- O vacancy near the interface of amorphous Al$_{2}$O$_{3}$ on the (001) surface of bixbyite In$_{2}$O$_{3}$, 2.4 Å into the bixbyite In2O3 from interface 1, at a site bonded to 4 In: HISS (remark: one site in one model; shallow levels aren't counted) stable charge state with the Fermi level at the valence band maximum of bixbyite In$_{2}$O$_{3}$ 2 e, q$_{stable}$ (E$_{F}$ = E$_{CBM}$ of bixbyite In$_{2}$O$_{3}$) 0.00 e